Simulation summary

| compound | system | theory | remark | maximum stable charge state, q_max [e] |
|---|---|---|---|---|
| B3 AlP | Na substitutional on Al (NaAl) | DD-RSH-CAM | a charge may not be stable; a further charge may be stable | 2 |